Calculated properties

When +2%-strained Al$_{46}$In$_{2}$N$_{48}$ containing C as an impurity is calculated with HSE (32% exact exchange), the formation energy relative to the unstrained binary compounds is 35 meV per cation.